Simulation summary

Ru(0001)-(2×2) with 0.25 ML of O in hcp sites, P atom (bonded to 3 O and C) of intact adsorbed BuPO3H2, adsorbate coverage of 0.57 per nm²
functional: r2SCAN ΔSCF on r2SCAN+rVV10 geometries
remark: not checked against measurements
core-level P 2p3/2 binding-energy shift (relative to P bonded to 3 O and C in gaseous BuPO3H2, after adding the adsorbate-free surface's work function): -0.61 eV
initial-state part of the P 2p3/2 shift (relative to P bonded to 3 O and C in gaseous BuPO3H2, after adding the adsorbate-free surface's work function): 1.37 eV
final-state (screening) part of the P 2p3/2 shift (relative to P bonded to 3 O and C in gaseous BuPO3H2, after adding the adsorbate-free surface's work function): -1.98 eV